gallium zinc oxide (amorphous, 1 Ga per 2 Zn), O atom (bonded to 1 Ga and 3 Zn; 2.93 Å from the defect) at an O vacancy holding one H (charge -1; as H on metal; the missing O was bonded to 1 Ga and 2 Zn; nearest metals Zn at 1.4 Å, Ga at 1.6 Å, Zn at 2.3 Å, Zn at 3.2 Å and Zn at 3.3 Å)
functional: DFT (r2SCAN)
remark: such values missed their lab check; a learned potential made the glass; metals trap two of the electrons, and in HSE06 such forms are almost never as stable as charge +1
quadrupole coupling C_Q of ¹⁷O: -2.58 MHz
field-gradient asymmetry η: 0.73